Calculated properties

Mn2ZnN [Cmcm, #63] / r²SCAN / number of 3d electrons per manganese atom in filled states: 5.5 / Mn 3d-band center vs. EF (occupied states): -3.22 eV / number of 3d electrons per zinc atom in filled states: 10 / Zn 3d-band center vs. EF (occupied states): -7.50 eV / number of 2p electrons per nitrogen atom in filled states: 4.4 / N 2p-band center vs. EF (occupied states): -5.72 eV
Ba2RhHfO6 [Fm-3m] / r²SCAN / number of 2p electrons per oxygen atom in filled states: 5.1 / O 2p-band center vs. EF (occupied states): -3.08 eV
C14H10FN3O [P-1, #2] / r2SCAN+rVV10 / number of 2p electrons per nitrogen atom in filled states: 3.4 / occupied N 2p band center relative to the valence band maximum: -6.04 eV / number of 2p electrons per fluorine atom in filled states: 5.3 / occupied F 2p band center relative to the valence band maximum: -6.35 eV
Zn3Ga4Al [R-3m, #166] / r²SCAN / number of 3p electrons per aluminum atom in filled states: 1.9 / Al 3p-band center vs. EF (occupied states): -4.60 eV
NaBiMgBr6 [P-31c] / r2SCAN+rVV10 / number of 6s electrons per bismuth atom in filled states: 2.0 / occupied Bi 6s band center relative to the valence band maximum: -9.19 eV / number of 6p electrons per bismuth atom in filled states: 2.0 / number of 4p electrons per bromine atom in filled states: 5.5 / occupied Br 4p band center relative to the valence band maximum: -1.47 eV
Ti6AuSb2 [P-62m, #189] / r²SCAN / number of 5p electrons per antimony atom in filled states: 3.8 / Sb 5p-band center vs. EF (occupied states): -3.85 eV
Sr4Mg3Ag2 [C2/m, #12] / r²SCAN / number of 4d electrons per silver atom in filled states: 9.9 / Ag 4d-band center vs. EF (occupied states): -5.10 eV
Cr4GeSiC2 [P-6m2, #187] / r²SCAN / number of 3p electrons per silicon atom in filled states: 2.7 / Si 3p-band center vs. EF (occupied states): -3.99 eV / number of 2p electrons per carbon atom in filled states: 3.3 / C 2p-band center vs. EF (occupied states): -4.74 eV
ordered In0.25Ga0.625Al0.125 [P-1, #2] / r²SCAN / number of 4p electrons per gallium atom in filled states: 1.9 / Ga 4p-band center vs. EF (occupied states): -3.73 eV / number of 3p electrons per aluminum atom in filled states: 1.9 / Al 3p-band center vs. EF (occupied states): -4.33 eV
GdTiO3 [Pnma] / r2SCAN+U / number of 5d electrons per gadolinium atom in filled states: 1.2 / occupied Gd 5d band center relative to the valence band maximum: -5.45 eV / number of 4f electrons per gadolinium atom in filled states: 7.1 / occupied Gd 4f band center relative to the valence band maximum: -5.01 eV / number of 3d electrons per titanium atom in filled states: 2.1 / occupied Ti 3d band center relative to the valence band maximum: -3.65 eV
PbPdBr5 [C2/c] / r2SCAN+rVV10 / number of 6s electrons per lead atom in filled states: 2.0 / occupied Pb 6s band center relative to the valence band maximum: -7.29 eV / number of 6p electrons per lead atom in filled states: 1.3 / number of 4d electrons per palladium atom in filled states: 8.7 / occupied Pd 4d band center relative to the valence band maximum: -3.37 eV / number of 4p electrons per bromine atom in filled states: 5.3
orthorhombic Y2W3O12 [Pbcn, #60] / r²SCAN / number of 4d electrons per yttrium atom in filled states: 1.0 / occupied Y 4d band center relative to the valence band maximum: -2.43 eV / number of 5d electrons per tungsten atom in filled states: 3.1 / occupied W 5d band center relative to the valence band maximum: -3.21 eV / number of 2p electrons per oxygen atom in filled states: 4.8 / occupied O 2p band center relative to the valence band maximum: -1.66 eV
NiPdSn4 [P4/mmm, #123] / r²SCAN / number of 3d electrons per nickel atom in filled states: 8.9 / Ni 3d-band center vs. EF (occupied states): -2.14 eV / number of 4d electrons per palladium atom in filled states: 9.3 / Pd 4d-band center vs. EF (occupied states): -3.93 eV / number of 5s electrons per tin atom in filled states: 1.5 / Sn 5s-band center vs. EF (occupied states): -7.57 eV
Gd3YO6 [Cmc21, #36] / r²SCAN / number of 2p electrons per oxygen atom in filled states: 4.9 / occupied O 2p band center relative to the valence band maximum: -1.63 eV
YMnNiSi2 [I-4m2, #119] / r²SCAN / number of 3p electrons per silicon atom in filled states: 3.2 / Si 3p-band center vs. EF (occupied states): -3.57 eV
Y3Co2In [P4/mmm, #123] / r²SCAN / number of 4d electrons per yttrium atom in filled states: 2.2 / Y 4d-band center vs. EF (occupied states): -1.75 eV / number of 3d electrons per cobalt atom in filled states: 7.8 / Co 3d-band center vs. EF (occupied states): -1.83 eV / number of 5s electrons per indium atom in filled states: 1.2 / In 5s-band center vs. EF (occupied states): -5.74 eV